Calculated properties

DFT-PBEsol predicts that wurtzite Al0.67Sc0.33N with Si on 4.17% of the cation sites and C on 4.17% of the anion sites (stress-free, one quasi-random Al30Sc16Si2C2N46 cell) has a piezoelectrically stiffened longitudinal sound velocity along the c axis of 8.57 km s⁻¹. DFT-r2SCAN gives wurtzite AlN co-doped with Ca (16.7% of cation sites) and Si (16.7% of cation sites) ((0001) layer biaxially strained by +3%, one Al<sub>32</sub>Ca<sub>8</sub>Si<sub>8</sub>N<sub>48</sub> quasirandom cell, no configurational averaging) (remark: not checked against measurements) a piezoelectrically stiffened longitudinal sound velocity along the c axis of 9.41 km s⁻¹. DFT-HSE06 predicts that wurtzite AlN co-doped with Ca (16.7% of cation sites) and Sn (16.7% of cation sites) (cell and ions relaxed to zero stress, single Al<sub>32</sub>Ca<sub>8</sub>Sn<sub>8</sub>N<sub>48</sub> SQS cell) has a piezoelectrically stiffened longitudinal sound velocity along the c axis of 8.43 km s⁻¹. DFT-HSE06 gives wurtzite Al<sub>0.75</sub>Sc<sub>0.25</sub>N co-doped with Zn (8.33% of cation sites) and Ti (8.33% of cation sites) (cell and ions relaxed to zero stress, single Al<sub>28</sub>Sc<sub>12</sub>Ti<sub>4</sub>Zn<sub>4</sub>N<sub>48</sub> SQS cell) a piezoelectrically stiffened longitudinal sound velocity along the c axis of 8.52 km s⁻¹. DFT-r2SCAN predicts that AlN (wurtzite), Nd content 25% of cation sites (cell and ions relaxed to zero stress, single Al<sub>36</sub>Nd<sub>12</sub>N<sub>48</sub> SQS cell) has a piezoelectrically stiffened longitudinal sound velocity along the c axis of 7.85 km s⁻¹. r2SCAN+rVV10 predicts that wurtzite AlN co-doped with Mg (16.7% of cation sites) and Hf (16.7% of cation sites) ((0001) layer biaxially strained by -3%, one Al<sub>32</sub>Mg<sub>8</sub>Hf<sub>8</sub>N<sub>48</sub> quasirandom cell, no configurational averaging) (remark: not checked against measurements) has a piezoelectrically stiffened longitudinal sound velocity along the c axis of 8.23 km s⁻¹. DFT-PBEsol gives O-substituted wurtzite AlN (anion-site fraction 6.25%) with compensating cation vacancies (cation-site fraction 2.08%) (+2% biaxially strained (0001) film, modeled with a cell of Al<sub>47</sub>N<sub>45</sub>O<sub>3</sub>) (remark: not checked against measurements) a piezoelectrically stiffened longitudinal sound velocity along the c axis of 10.09 km s⁻¹. r2SCAN+rVV10 gives GaN (wurtzite), B content 8.33% of cation sites ((0001) layer biaxially strained by +3%, one Ga<sub>44</sub>B<sub>4</sub>N<sub>48</sub> quasirandom cell, no configurational averaging) (remark: not checked against measurements) a piezoelectrically stiffened longitudinal sound velocity along the c axis of 8.02 km s⁻¹.